{"compound": "zinc blende Si₀.₅Sn₀.₅", "system": "(110) facet, film thickness: 8.6 Å, termination: H", "method": "GLLB-SC", "theoretical bandgap [eV]": 1.94}
{"compound": "Cd3In", "space_group": "Pm-3m", "method": "r2SCAN meta-GGA", "theoretical bandgap [eV]": 0.00}